First-principles data

When the fourth transition state in the aqueous cleavage of the Si-Ge bond of SiF3-Ge(SiH3)3 (a cluster model of SiGe) by HF2⁻ (3 further explicit waters, etchant at 1 mol/L, associative path; at this point: H transfer) is calculated with ωB97M-V/SMD//B3LYP-D4, the IAO atomic charge at the Si centre is 2.10 e and the IAO charge on the leaving Ge is -0.46 e.
We ran PBEsol ΔSCF on r2SCAN+rVV10 geometries on a B atom (bonded to 3 Cl, and to O of the surface) of intact adsorbed BCl3 on clean monoclinic HfO2(001) surface (0.95 nm⁻² coverage) (remark: its lab check passed, but had no case like this; the surface is metastable, as it has a lower form; at best metastable, as a reacted form is lower; a bond of the surface opens) and found that its B 1s BE (vs. E_vac of the adsorbate-free surface, one-point calibration to experiment) is 198.62 eV.
We ran transition-state theory on HSE06-D3(BJ)//r2SCAN+rVV10 with a ωB97M-V cluster correction on the reaction N-SiH(NH2)(NMe2)* + NH3 → N-SiH(NH2)2* + HNMe2 (co-reactant's ligand exchange; following N-H* + SiH(NMe2)3 → N-SiH(NMe2)2* + HNMe2 and then N-SiH(NMe2)2* + NH3 → N-SiH(NH2)(NMe2)* + HNMe2; the grafted Si is bonded to one NH of the surface) on β-Si3N4(0001) (NH2: 6.0/nm², NH: 6.0/nm²) (periodic cell with a 1.50 nm² cross section) (remark: r2SCAN+rVV10 missed its lab check on barriers) and found that its log10 surface reaction rate constant (s⁻¹, from the adsorbed state, 300 °C) is -1.8 and its log10 surface reaction rate constant (s⁻¹, from the adsorbed state, 400 °C) is 0.1.
When vanadium at the Mo position in 2H-molybdenum ditelluride (space group P63/mmc, No. 194) is calculated with HSE, the nearest-neighbor V-Te distance (charge state 0) is 2.66 angstrom, the vanadium displacement from the lattice site in the 0 charge state is 0.05 angstrom, the nearest-neighbor V-Te distance (charge state -1) is 2.67 angstrom and the vanadium displacement from the lattice site in the -1 charge state is 0.00 angstrom.
We ran PBE0-D3(BJ) on r2SCAN+rVV10 geometries on the reaction Si-O + H2S → Si-SH + H-O of one molecule with one Si-O bond in amorphous organosilicate dielectric (SiCOH) averaging 0.33 methyl groups per silicon atom (simulated as Si30C10O55H30) (one bond chosen as representative, 1.62 Å long, coordination 4 O at the attacked Si and 2 Si at the leaving O, angle at that O 137°) (remark: not checked against measurements; the glass is a bond-switching model) and found that its energy of the pre-reaction complex relative to the gas-phase molecule and the bare glass is -0.08 eV.
We ran optB88-vdW//rev-vdW-DF2 on SiH3SiHSiH3 adsorbed on the Ru/Si-terminated (110) facet of RuSi with CsCl-type structure at an Cl precoverage of 7.2 per nm² (simulation cell of 0.97 nm² in the surface plane) (remark: the same calculation in rev-vdW-DF2 missed its lab check on clean surfaces; the surface itself rearranges; the layer rearranges into a higher form than its reference, and a lower one may exist; an adsorbate has partly split; an adsorbed state may be short-lived; a bond is so stretched that an adsorbate may be little more than its pieces; the clean surface was searched harder than the layer) and found that its ΔΔE_ads vs. clean surface (positive = weaker binding) is 0.88 eV.
We ran GGA-PBEsol on W substituting for Ni at the coincidence interface of NiAl(110) with bcc Ta(110) (one impurity atom per 0.70 nm², near-coincidence match of 2:3 surface cells, in-plane rotation 0°, misfit accommodated by straining the tantalum 0.1% and 0.1%) (remark: the same calculation in r2SCAN missed its lab check; an idealized interface, with no sites tried inside the Ta; the conductor would break within itself first) and found that its Rice-Wang change in work of separation per solute atom, solute on the Ta fracture surface (negative if embrittling) is 1.46 eV.
We ran HSE on Al on Zr's site next to W on Hf's site in HfZrO4 (space group Pc) (polar orthorhombic phase, Hf and Zr in alternate (001) planes, charge -1, spin 1, about C1 symmetry, nucleus: Hf with 7 O at 2.05 to 2.24 Å, 3.46 Å from the atom with the most spin) (remark: hardly checked against measurements for such a metal; the isotropic part lacks core polarization) and found that its ¹⁷⁷Hf A-tensor eigenvalue of smallest magnitude is 6.41 MHz, its hafnium-177 hyperfine interaction tensor eigenvalue with the middle absolute value is 6.83 MHz and its hafnium-177 hyperfine interaction tensor eigenvalue farthest from zero is 7.56 MHz.
When O at a vacancy of Ni near Ni on Al's site in Al3Ni5 (space group Cmmm, No. 65) (replacing one 2b Al atom, with the a axis shorter than b) is calculated with PBEsol + defect scattering theory (remark: not checked against measurements; probably only metastable against splitting into two defects; another form has nearly the same energy; it's magnetic in only some functionals), the isotropic average of the dilute-limit defect resistivity per at.% is 40.4 μΩ cm per at.%.
When the reaction Ru(dmbd)(CO)3* → Ru(CH3C(CH)C(CH2)CH3)(CO)3* + H* on Ru(10-15) precovered with 1.2 dmbd per nm² (1.69 nm² cell, dmbd: 2,3-dimethylbutadiene) is calculated with RPBE//rev-vdW-DF2 (remark: an adsorbed state may be short-lived), the activation energy from the adsorbed reactant is 0.88 eV.
We ran r²SCAN on interstitial Co in amorphous Sc2O3 (q = 0, average of the lowest-energy sites of the cells) (remark: a learned potential made the glass) and found that its q_Bader(Co) is 0.30 e and its N↑ − N↓ is 1 Bohr magnetons.
When the reaction cyclo[CH2CH2CH2CH2CH2]* → cyclo[CH2CH2CH2CH2CH]* + H* on Sc/Si-terminated ScSi(010) (axes c < a < b) is calculated with rev-vdW-DF2 (remark: this method missed its lab check), the activation energy from the adsorbed reactant is 1.06 eV and the ETS relative to the gas-phase reactant is 0.49 eV.
When an ordered monolayer of the alkene C8H8 (Si-H* + R-CH=CH2 → Si-CH2CH2R*, R = phenyl) on Si(110) with every atop Si site capped by one H atom (4.79 molecules per square nanometre, with 2 in the computational cell) is calculated with r2SCAN+rVV10 on rev-vdW-DF2 geometries (remark: this kind of calculation missed its lab check; such changes were mostly too negative), the ΔΦ (vacuum level shift, no band bending) is -0.57 eV.
We ran r²SCAN on an O atom (bonded to 1 In and 2 Ga; 2.94 Å from the defect) at an O vacancy holding two H (charge +2; as one H on metal and a hydroxyl; the missing O was bonded to 1 In and 2 Ga; nearest metals Ga at 1.9 Å, In at 2.1 Å, Ga at 2.5 Å, In at 3.1 Å and Ga at 3.5 Å) in a-InGaZnO (In:Ga:Zn = 2:3:1) (remark: such values missed their lab check; a learned potential made the glass) and found that its ¹⁷O quadrupolar coupling constant C_Q is 6.00 MHz and its asymmetry ηQ of the quadrupole coupling tensor is 0.13.
When the Mn-Mn pair (Mn on Rh's site) in Rh (space group Fm-3m) (108-site supercell, 3.78 Å apart, on lattice sites 3.81 Å apart, sharing 4 host neighbours, parallel moments) is calculated with PBEsol on rescaled r2SCAN geometries (remark: the same calculation in r2SCAN missed its lab check on indium's pairs in Cu and Ag), the binding energy (positive for attraction) is -0.023 eV.
When inward migration of N at the Si-terminated t-WSi2(112) surface (adsorbed nitrogen at 4.8 atoms per nm² (4 per cell), only the most loosely bound atom below the surface, moving from its most favorable site at most 2.15 Å deep to the most favorable one between 2.15 and 4.3 Å deep) is calculated with rev-vdW-DF2 (remark: not checked against measurements; not the effective barrier, as the route passes a lower minimum that would trap the atom), the saddle-point energy relative to the initial site, ZPE not included is 1.87 eV.
When AlN (wurtzite), In content 16.7% and Y content 16.7% of cation sites (zero stress, single Al32In8Y8N48 SQS, homogeneous polarization switching via the nonpolar h-BN-like phase) is calculated with r²SCAN (remark: the same calculation in r2SCAN+rVV10 missed its lab check; real films switch at far lower fields), the intrinsic Ec from the steepest slope of the path (forward) is 28.9 MV/cm and the intrinsic coercive field for backward switching, from the steepest slope of the energy path is 29.5 MV/cm.
We ran harmonic transition-state theory on r2SCAN+rVV10//rev-vdW-DF2 on the reaction Ir(MeCp)(chd)* → Ir(chd)* + (MeCp)* on Ir(211) precovered with 1.6 (MeCp) per nm² (1.82 nm² cell, chd: 1,3-cyclohexadiene) (remark: the same calculation in rev-vdW-DF2 missed its lab check on clean surfaces' barriers; may be too fast, as any rise to the separated fragments isn't counted) and found that its log10 of the reactive sticking probability at 300 °C, assuming no blocking by the layer is 0.0.
When an In atom (with a share of the trapped electrons; neighbours O at 2.05, 2.06 and 2.19 Å; nearest metal In at 2.82 Å; 2.88 Å from the defect) at an O vacancy holding one H (charge -1; as H on metal; the missing O was bonded to 3 In; nearest metals In at 1.7 Å, In at 2.0 Å, In at 2.3 Å, In at 2.9 Å and Zn at 3.4 Å) in amorphous In-Zn oxide (In:Zn = 5:1) is calculated with r²SCAN (remark: such values missed their lab check, which had only other elements; a learned potential made the glass; the structure isn't a minimum in HSE06; it may ionize in a larger cell; metals trap two of the electrons, and in HSE06 such forms are almost never as stable as charge +1; the sign means little, as η is near 1), the QCC C_Q for In-115 is 297 MHz and the asymmetry ηQ of the quadrupole coupling tensor is 0.93.
We ran HSE on a Si vacancy near the Al2O3/Si(001) interface (at a depth of 8.6 Å in the Si from interface 1, between its upper (001) surface and Al2O3, site bound to 4 Si) (remark: one site in one model) and found that its net spin moment, q = 0 is 0.00 Bohr magnetons and its nearest Si–Si spacing across the vacancy for q = 0 is 2.85 angstrom.
When InP (space group F-43m) doped with 6.1×10²⁰ cm⁻³ Ga occupying 3.12% of the In sublattice (without spin-orbit coupling, r2SCAN+rVV10 cell size and shape kept as before doping, periodically spaced neutral dopants) is calculated with r²SCAN (remark: not checked against measurements), the v_doped/v_undoped (conduction band velocity, supercell folding corrected, at the filling level for one electron per dopant) is 1, the unfolded conduction band (CB) weight at the Fermi level for an electron density equal to the dopant density is 99 %, the site-projected CB weight on Ga (at the filling level for 1 electron/dopant) is 1.9 % and the host CB weight on the substitution site before doping (at EF for one electron per dopant) is 1.9 %.
When the SiHCl3* → SiHCl2* + Cl* step on Si-terminated Mo3Si(110) at a PF3 precoverage of 3.7 nm⁻² (simulation cell of 1.35 nm² in the surface plane) is calculated with optB88-vdW//rev-vdW-DF2 (remark: the same calculation in rev-vdW-DF2 missed its lab check on clean surfaces' barriers; a lower path, on which other bonds change too, may exist; it binds differently on the clean surface; the clean surface's value is doubtful), the transition-state destabilization relative to the clean surface, both energies referenced to the gas (positive = less stable) is 0.53 eV.
When the open step edge parallel to [11-2] between (111) terraces of cobalt disilicide (CaF2 structure, single-trilayer step on unreconstructed (597) vicinal, complete Si/Co/Si terraces of width 13.2 Å, next-to-lowest-energy PBEsol edge termination at the center of the chemical potential window, 5-coordinate Si as its least coordinated site, stoichiometry preserved) is calculated with LDA on rescaled PBEsol geometries (remark: the same calculation in r2SCAN+rVV10 missed its lab check), the step energy per repeat unit along the edge is 1928 meV and the ledge energy per unit length is 297.8 meV/Å.
We ran r2SCAN+rVV10 on the band of the symmetric Mo-F stretch of F bonded to Mo (one mode per cell) at the reacting site after the step O-MoF5* + H2O → O-MoF4(OH)* + HF (earlier: MoF6 binds at O-H and loses F as HF) on (0001)-oriented α-Al2O3 with a hydroxylated surface (15.3 bridging OH sites/nm²) (lateral cell size 1.4 nm²) (remark: not checked against measurements; the product may have lower forms; less sure, as it couples to atoms that were held) and found that its IR intensity per cell from the dynamic dipole normal to the surface is 37 km/mol.
We ran r2SCAN-D4//ωB97X-D3(BJ) on the gas-phase dissociative ionization e⁻ + Ti(NCO)(NMe2)3 → Ti(NCO)(NMe2)2⁺ + NMe2 + 2 e⁻ (remark: not checked against measurements) and found that its thermochemical onset at 0 K is 9.57 eV.
When a Zn atom (bonded to 4 O; 3.95 Å from the defect) at interstitial H (charge -1; as a hydroxyl; nearest metals In at 2.2 Å, Zn at 2.3 Å, Zn at 2.3 Å, Zn at 2.5 Å and Zn at 2.8 Å) in a-In-Zn-O (cation ratio In:Zn = 1:1) is calculated with r²SCAN (remark: not checked against measurements; a learned potential made the glass; it may ionize in a larger cell; metals trap two of the electrons, and in HSE06 such forms are almost never as stable as charge +1; without the cell's charged background, about 0.2 eV higher per unit of positive charge; with the core hole its sign may differ), the Zn 1s BE shift (initial state only) vs. mean Zn BE of the defect-free film is 0.07 eV and the Zn 1s binding energy shift in the initial-state approximation, relative to the same atom without the defect is -0.12 eV.
When the O_N–V_B complex in c-boron nitride (charge 0, spin 1, about C3v symmetry, nucleus: B with 4 N at 1.56 Å, 2.88 Å from the atom with the most spin, mean of 6 alike) is calculated with r2SCAN on HSE06 geometries (remark: in a test radical the isotropic part was over 25% off the all-electron value), the ¹¹B isotropic HFCC is -1.31 MHz and the dipolar hyperfine coupling T of ¹¹B (A∥ = a_iso + 2T) is 0.36 MHz.
When monoclinic P21/c ZrO2 co-doped with La (12.5%) and Mo (6.25%) on the cation sublattice (fully relaxed, single Zr26La4Mo2O64 SQS) is calculated with HSE06 on r2SCAN+rVV10 geometries (remark: not checked against measurements; the monoclinic phase is strongly distorted), the E_HOMO − E_HOMO(polar Pca2_1 phase), anion-aligned is -0.10 eV and the CBM relative to the polar Pca21 phase's CBM, anion-aligned is 0.03 eV.
When the prereaction complex for gas-phase formation of Ru(OH)3F2 and HF from Ru(OH)2F3 and H2O by protonolysis (spin doublet) is calculated with r2SCAN-D4//ωB97X-D3(BJ) (remark: not checked against measurements), the H − H(separated reactants) at 298 K is -55.2 kJ/mol.
When rock salt-type AlN:Zn,Ge (16.7% Zn, 16.7% Ge, relative to all cations) (fully relaxed, single Al32Zn8Ge8N48 SQS) is calculated with r2SCAN+rVV10 (remark: the same calculation in HSE06 missed its lab check), the calculated band gap Eg (counting any defect levels) is 2.16 eV.
We ran r²SCAN on Ge on Si's site next to N on O's site in α-quartz SiO2 (space group P3221) (in its lowest form at each charge) (remark: the supercell may bias an open shell's anisotropy; not checked against measurements) and found that its lowest eigenvalue of the elastic dipole tensor in charge state 0 (positive for lattice expansion) is 0.1 eV, its median of the three elastic dipole tensor eigenvalues for the defect with charge 0 (positive when the crystal tends to expand) is 0.9 eV and its largest principal value of the elastic dipole tensor in charge state 0 (positive for lattice expansion) is 3.0 eV.
When the clean TiC(100) surface with an adsorbed Nb_4 cluster (adsorption only, no surface reaction) is calculated with GGA-PBEsol (remark: the same calculation in r2SCAN+rVV10 missed its lab check; the heaped form may be barely stable, or a saddle), the energy of the heaped or upright form relative to the flat-lying form is 2.87 eV.